[hybrid DFT (HSE06)] rock-salt magnesium telluride: median of the energy distribution of optical transitions = 5.016 eV
[r²SCAN50] Cu2GeSe3 (Cmc21): median of the energy distribution of optical transitions = 7.045 eV
[evGW0@PBEsol] OsGe (P2_13, cubic): median of the energy distribution of optical transitions = 3.253 eV
[DFT (r2SCAN)] barium molybdate (BaMoO4) (C2/c, monoclinic): median of the energy distribution of optical transitions = 8.248 eV
[SG4] Al2AsN (Cm, monoclinic): median of the energy distribution of optical transitions = 4.502 eV, ΔE_mix vs. P63mc AlN and P63mc AlAs = 181.1 meV/atom
[LAK] rubidium rhodizonate (RbC3O3) (C2/m, monoclinic): median of the energy distribution of optical transitions = 1.760 eV
[TASK] ScInCrO6 (Fmm2, orthorhombic): median of the energy distribution of optical transitions = 6.112 eV
[DFT (r2SCAN)] TlCuTiSe3 (P2_1/m, monoclinic): median of the energy distribution of optical transitions = 2.790 eV
[LAK] zinc-blende boron arsenide: median of the energy distribution of optical transitions = 6.217 eV
[hybrid DFT (HSE06)] Cu4In4SeS7 (Imm2): median of the energy distribution of optical transitions = 5.797 eV
[HSE06+BSE] SrSe3 (P-42_1m, tetragonal): median of the energy distribution of optical transitions = 4.940 eV
[MGGAC] Ca3SeC3 (P-6m2): median of the energy distribution of optical transitions = 6.264 eV
[N12-SX] magnesium germanium phosphide (MgGeP2) (Fdd2, orthorhombic): median of the energy distribution of optical transitions = 5.346 eV
[hybrid DFT (HSE06)] Lu4Zr3TiO14 (R-3m, rhombohedral): median of the energy distribution of optical transitions = 9.899 eV
[HSE06+BSE] Pb2HfZrO6 (R-3, rhombohedral): median of the energy distribution of optical transitions = 6.095 eV
[LC-ωPBE] Mg2NF (Fd-3m, cubic): median of the energy distribution of optical transitions = 15.45 eV
[hybrid DFT (HSE06)] Ca2MoO5 (I4mm, tetragonal): median of the energy distribution of optical transitions = 9.052 eV
[DFT (r2SCAN)] corundum-type In2O3 (R-3c): median of the energy distribution of optical transitions = 8.296 eV
[rev-vdW-DF2] Ge3NO4F3 (R3, rhombohedral): median of the energy distribution of optical transitions = 6.784 eV
[HSE06+BSE] Ca2MgTe3 (Immm, orthorhombic): median of the energy distribution of optical transitions = 4.639 eV
[DFT (PBEsol)] Sc2Ge2O7 (Fd-3m): median of the energy distribution of optical transitions = 7.838 eV
[hybrid DFT (HSE06)] ZrMoWO8 (Cc, monoclinic): median of the energy distribution of optical transitions = 8.553 eV
[TASK] BaAu2GeS2Se2 (P2_12_12, orthorhombic): median of the energy distribution of optical transitions = 6.311 eV
[rev-vdW-DF2] AgGaP2Se6 (C2, monoclinic): median of the energy distribution of optical transitions = 3.620 eV